crystal, symmetry, system, method, remark, result
amorphous Si3N4 with 4.3 NH2 and 4.3 NH per nm², -, "reaction NH2* + H2O2 → OOH* + NH3 (surface group's replacement), A_cell = 1.16 nm²", r2SCAN+rVV10, its edge-sharing tetrahedra may be unusually reactive; one patch of a glass that a learned potential made, zero-point correction to the reaction energy (from the separated reactants to the separated products) -0.01 eV
"clean NiSi(010) (Pnma setting, b the shortest axis)", -, "C atom (bonded to N and 3 C) of intact adsorbed tBuNH2, adsorbate coverage of 0.89 per nm²", r2SCAN+rVV10, "the thin slab distorts; the surface is metastable, as it has a lower form", bond length C-N 1.52 Å; shortest bond length C-C 1.52 Å; longest bond length C-C 1.53 Å; height above the adsorbate-free surface's top heavy atom 3.0 Å
hydrogen interstitial defect in amorphous Al-Sn-Zn oxide of metal composition Al:Sn:Zn = 1:2:4, -, "averaged over sites, Fermi level at E_C, chemical potential from ½H₂", DD-PBE0, a learned potential made the glass; not checked against measurements, "formation energy (charge +1) -0.07 eV; formation energy (charge -1, counting only the hydride at -1) 0.30 eV"
the reaction Ru(cymene)(chd)* → Ru(chd)* + cymene* on Ru(0001) precovered with 5.0 O per nm², -, "1.59 nm² cell, chd: 1,3-cyclohexadiene, cymene: p-cymene", r2SCAN+rVV10//rev-vdW-DF2, the same calculation in rev-vdW-DF2 missed its lab check on clean surfaces' barriers; DFT didn't follow the whole path, activation barrier from the adsorbed reactant 0.76 eV
"Si(100)-(2×1), with one H on each dimer atom", -, "band of the bend of CH bonded to two C (mixed with the C-C stretch of CH bonded to two C; the 3rd highest in wavenumber of 7 such; 2 modes per cell) at the reacting site after the step Si-H* + CoCp2 → Si-C5H5* + CoH(C5H5), 1.2 nm² cell", r2SCAN+rVV10, the product may have lower forms, harmonic wavenumber (intensity-weighted mean) 1103 cm-1
"In-Ga-Zn oxide (amorphous, 2:3:1 metal atomic ratio)", -, "O atom (bonded to 1 In, 1 Ga and 2 Zn; 3.53 Å from the defect) at interstitial H (charge +1; as a hydroxyl; nearest metals Ga at 2.5 Å, In at 2.6 Å, Ga at 2.7 Å, In at 2.9 Å and Ga at 2.9 Å)", r2SCAN, "not checked against measurements; a learned potential made the glass; without the cell's charged background, about 0.2 eV higher per unit of positive charge; with the core hole its sign may differ", initial-state O 1s binding-energy shift (relative to its element's mean in the defect-free film) 0.66 eV; initial-state O 1s binding-energy shift (relative to the same atom without the defect) 0.04 eV
"fluorinated ZnO(101̄0) surface of wurtzite, 11.9 F per nm²", -, "surface Zn atom (bonded to 2 O and 3 F; 2.5 Å below the adsorbate-free surface's top heavy atom) beside reacted InMe3 (split into C2H6In (on F and O) and CH3 (on Zn)), adsorbate coverage of 0.75 per nm²", PBEsol ΔSCF on r2SCAN+rVV10 geometries, "its lab check passed, but had no case like this; the surface is metastable, as it has a lower form; other products may be lower", core-level Zn 2p3/2 binding-energy shift (relative to the substrate's own line) 0.44 eV
"In-Ga-Zn oxide (amorphous, 3:1:1 metal atomic ratio)", -, "O atom (bonded to 3 In and 1 Ga at 2.00 to 2.31 Å), quenched structure 6, no defects", r2SCAN, such values missed their lab check; a learned potential made the glass, quadrupole coupling C_Q of ¹⁷O 2.84 MHz; field-gradient asymmetry η 0.65
SiH₃CH₃* → SiH₂CH₃* + H* step on Si-terminated CoSi₂(111) at a CH₃ precoverage of 5.4 nm⁻², -, slab cell with a surface area of 1.12 nm², harmonic transition-state theory on r2SCAN+rVV10//rev-vdW-DF2, the same calculation in rev-vdW-DF2 missed its lab check on clean surfaces' barriers; the surface itself rearranges; DFT didn't follow the whole path, "log10 of the forward rate constant in s⁻¹ (200 °C) 5.5; log10 of the forward rate constant in s⁻¹ (300 °C) 6.6; log10 of the forward rate constant in s⁻¹ (400 °C) 7.4; log10 of the backward rate constant in s⁻¹ (300 °C, per site at unit coverages) -0.6; log10 of the reaction probability per collision from the gas (300 °C, if the layer doesn't block it) -5.9"
"Langmuir–Hinshelwood step WCl₅* + Si* → WCl₄* + SiCl* on Si-precovered (14.5 Si per nm²), Si-terminated tetragonal WSi₂(112)", -, slab cell with a surface area of 1.24 nm², r2SCAN+rVV10//rev-vdW-DF2, this method puts whole depositions too far uphill; the surface itself rearranges; an adsorbed state may be short-lived; the layer rearranges into a lower form than its reference; the search may have missed a lower arrangement of the layer, reaction energy (each species adsorbed separately) -0.56 eV
substitutional N on an O site near the amorphous Al₂O₃/amorphous InGaZn₄O₇ interface, -, "4-coordinated site (all Al) in amorphous Al₂O₃, 2.3 Å away from interface 1", HISS, one site in one model; includes a wider rearrangement of the stack; not converged with the cell's size; the same calculation in HSE06 missed its lab check, transition level above valence band of amorphous InGaZn4O7 (+4/0) 2.38 eV
adsorbate-free Ta(110) surface, -, "ordered monolayer of the amine C6H7N (R-NH2 → RNH2*, R = phenyl), Γ = 4.35 molecules nm⁻², 2/cell", rev-vdW-DF2, "not checked against measurements; not every molecule is bonded to the surface; a ring has leant over, and binds through its carbons", "reaction energy per molecule (from the uncoated surface and the gas, negative if favourable) -1.69 eV; reaction energy per area (from the uncoated surface and the gas, negative if favourable) -7.3 eV/nm²"
zinc-blende GaSb, F-43m, "Mn on Ga's site, charge -1, 5 unpaired electrons, no free-carrier scattering, 1e20 defects/cm³", PBEsol (partly with r2SCAN force constants) + T-matrix and Boltzmann transport, the same calculation in r2SCAN missed its lab check on dopants that give free carriers; leaves out scattering by the defect's spin or reorientation; the host's gap nearly or wholly closes in this functional, lattice thermal conductivity at 300 K (with only the defect's mass change) 29.5 W/(m K)
β-Ga₂O₃, -, "Sb-for-Ga substitution (Sb(Ga)), Ga site, CN = 6 (O), d_avg = 2.00 Å, M = 1 μB (q = +1), 0 μB (q = 0)", DD-r2SCAN + one-dimensional multiphonon theory with HSE06 coupling, "one charge is never the lowest (negative U); from an extrapolated curve; near or past the s-wave limit, so it only shows fast capture; such values missed their lab check badly, and real capture can be far faster", direct multiphonon capture cross-section at 300 K (electron capture at charge +1) 2.1e-12 cm²
the reaction TiI4* + SiI3* → TiI3* + SiI4* on Si-terminated C49-TiSi2(021) (axes a < c < b), -, -, harmonic transition-state theory on optB88-vdW//rev-vdW-DF2, "the same calculation in rev-vdW-DF2 missed its lab check on barriers; the surface itself rearranges; an adsorbate has partly split; close to its periodic image, so may depend on the cell's size; further bonds break past the saddle", "log10 of the forward rate constant in s⁻¹ (200 °C, per site at unit coverages) 1.0"
an antiparallel bilayer of CdI2-type PbBr2 sliding from AbC AcB to AbC BaC stacking, -, "sites lettered from the bottom, anions in capitals", rev-vdW-DF2, not checked against measurements, lattice constant (fixed at the lone layer's) 4.374 Å; change in the electrostatic potential step (vacuum above minus below) 48.5 mV; switchable 2D polarization (half the magnitude of the change in the vertical dipole per area) 0.215 pC/m; 2D elastic constant C11 of one layer 15.7 N/m; 2D elastic constant C12 of one layer 4.1 N/m
otherwise H-capped GaN(0001) (in-plane strain ε = −1.5%), -, "reaction NH3(g) + CH3* → NH2* + CH4(g) (exchange with a surface group; the molecule's H atom bonds to the surface group's C atom, and the rest of the molecule stays on the surface) at a surface Ga atom, H-covered to 0.75 monolayer, next to an H-covered Ga, 1.02 nm² periodic surface cell", HSE06-D3(BJ)//r2SCAN+rVV10, not checked against measurements, activation barrier (from the adsorbed state) 1.58 eV; transition-state energy (relative to the separated reactants) -0.38 eV; reverse barrier (from the adsorbed products) 0.23 eV
diamond-cubic Ge, -, "substitutional Cr impurity (Cr(Ge)), neutral defect with 2 unpaired electrons, concentration 1 × 10²⁰ cm⁻³", HSE06 (partly with r2SCAN force constants) + T-matrix and Boltzmann transport, "the same calculation in r2SCAN missed its lab check; leaves out scattering by the defect's spin or reorientation; from a small supercell, whose images affect the defect strongly", mean phonon-defect scattering rate (0.5 THz) 0.085 ns⁻¹; mean phonon-defect scattering rate (1 THz) 1.7 ns⁻¹; mean phonon-defect scattering rate (1.5 THz) 18 ns⁻¹; mean phonon-defect scattering rate (2 THz) 130 ns⁻¹; mean phonon-defect scattering rate (3 THz) 65 ns⁻¹; mean phonon-defect scattering rate (4 THz) 17 ns⁻¹
MoSi2, I4/mmm, "cleavage through a sheet of interstitial B in the (001) plane, C11b structure, 2.44 B per nm² or 1 per 4 primitive cells of the plane, neutral cell, cut between atomic planes 1.33 Å apart, with Si outermost on both sides", r2SCAN, -, traction (at a rigid opening of 0.25 Å) 25.2 GPa; traction (at a rigid opening of 0.45 Å) 31.7 GPa; traction (at a rigid opening of 0.53 Å) 32.2 GPa; traction (at a rigid opening of 0.65 Å) 31.5 GPa; traction (at a rigid opening of 0.9 Å) 26.7 GPa; traction (at a rigid opening of 1.4 Å) 13.7 GPa
added Co atom in a-ZnSnO₃, -, average of the lowest-energy sites of the cells, r2SCAN+rVV10 on r2SCAN geometries, not checked against measurements; a learned potential made the glass; charge or spin leaves the guest in some cells, transition level above valence band (+3/+2) 0.54 eV
"amorphous HfO2 with 6.7 OH per nm², then modified (added HCl: 0.8 per nm²)", -, "recoil ejection of HfCl from the surface, center-of-mass impulse on HfCl along the outward normal, with its Hf atom 3.26 Å below the highest atom and 6 Hf-O bonds to the substrate, cell area 1.19 nm², T = 0 K", r2SCAN molecular dynamics, "not checked against measurements; may be off, as the trajectory didn't conserve energy well; it passes close to another atom; a weaker kick sends it skimming sideways, and might free it in the end; a learned potential made the glass; the threshold for a recoil of one of its atoms alone could be quite different", threshold recoil energy (at which the Hf leaves as HfClO(OH)) 19.9 eV
the reaction Hf(N(CH3)2)3(NH3)* → Hf(HN(CH3)2)(N(CH3)2)2(NH2)* on Hf/N-terminated HfN(100), -, -, RPBE//rev-vdW-DF2, this method puts whole depositions too far uphill, reaction energy (each species adsorbed separately) -0.95 eV
"fluorinated (0001)-oriented alpha-phase Al₂O₃, fluorine areal density 15.3×10¹⁴ cm⁻²", -, "reaction Al* + 3 F* + CH3SH(g) → Al vacancy + AlF2(SCH3)(g) + HF(g) at a top Al atom (originally bonded to 3 O and 3 F), 1.37 nm² slab cell", HSE06-D3(BJ)//r2SCAN+rVV10, r2SCAN+rVV10 missed its lab check on which materials etch, overall reaction energy per atom removed 5.23 eV
Al(CH₃)₃* → Al(CH₃)₂* + CH₃* step on a mixed Al/Ni-terminated NiAl(110) slab carrying 3.2 co-adsorbed PF₃ per nm², -, slab cell with a surface area of 0.94 nm², harmonic transition-state theory on optB88-vdW//rev-vdW-DF2, the same calculation in rev-vdW-DF2 missed its lab check on clean surfaces' barriers, "log10 of the backward rate constant in s⁻¹ (300 °C, per site at unit coverages) 7.8; log10 of the reaction probability per collision from the gas (300 °C, if the layer doesn't block it) -3.5"